HSE06 ΔSCF on r2SCAN+rVV10 geometries predicts that a Si atom (in Cl2HSi; bonded to H and 2 Cl, and to N of the surface) of reacted SiHCl3 (split into Cl2HSi (on N and Si) and Cl (on Si)) on bare β-Si3N4(0001) (coverage 0.67 per nm²) (remark: its lab check passed, but had no case like this; the surface is metastable, as it has a lower form; other products may be lower) has an E_B(Si 2p3/2) (adsorbate-free surface E_vac = 0, calibrated to one experimental line) of 108.49 eV and a silicon 2p3/2 core-electron binding energy shift (ΔCEBE) from the same level in the substrate of 1.68 eV. B3LYP-D4/C-PCM predicts that the transition state in the aqueous cleavage of the Ge-Se bond of GeH2(OH)-SeGeH3 (a cluster model of GeSe) by HBr (3 further explicit waters, etchant at 1 mol/L, its parts already together, direct path with no adduct; at this point: Ge-Br forms and Ge-Se breaks) (remark: the vibrations don't confirm a saddle) has a Ge–Se(leaving group) distance of 3.380 angstrom, an imaginary frequency magnitude of 26 cm-1, a forming Ge–Br bond distance of 2.388 angstrom and an angle of the bond being formed to the leaving-group bond of 170 degrees. r2SCAN on HSE06 geometries predicts that a pair made of a Ge dopant on an In site and a Mg dopant on an In site (Ge_{In}–Mg_{In}) in bixbyite indium sesquioxide (Ia-3, no. 206) (charge +1, spin 1/2, on the In site with 6 O at a mean 2.18 Å and the In site with 6 O at a mean 2.19 Å, about C1 symmetry, nucleus: Mg with 6 O at 2.09 to 2.28 Å, part of the defect, 2.12 Å from the atom with the most spin) (remark: a lower, rearranged state exists; the isotropic part lacks core polarization) has an isotropic hyperfine constant a(²⁵Mg) of 3.42 MHz and an axial component b of the ²⁵Mg hyperfine tensor (A_∥ = A_iso + 2b) of -0.17 MHz. HSE06-D3(BJ)//r2SCAN+rVV10 gives the reaction CH3(g) + H* → CH4(g) (abstraction by a radical) at a surface N atom on H-covered AlN(000-1) (one top atom in four left bare, the rest capped with H, 1.00 nm² cell) (remark: not checked against measurements) an E_ads before reaction (negative = bound) of -0.26 eV, a net energy change from isolated reactants to isolated products of 0.10 eV, an energy of reaction with all products still adsorbed, relative to the isolated reactants of -0.12 eV and an energy change on desorption of the product molecule (adsorbed → gas) of 0.22 eV.